First-principles data

DFT (r2SCAN) predicts that ThCr2Si2-type SrPd₂Sb₂ (space group I4/mmm) has a size of the Pd NMR quadrupolar coupling CQ of 13.4 MHz, a highest pure quadrupole resonance frequency of palladium of 4.03 MHz, a Vzz at the Sb nucleus of 19.2 ×10²¹ V/m², a Sb-site field-gradient asymmetry parameter of 0.00, a size of the Sb NMR quadrupolar coupling CQ of 253 MHz and a highest pure quadrupole resonance frequency of antimony of 75.8 MHz.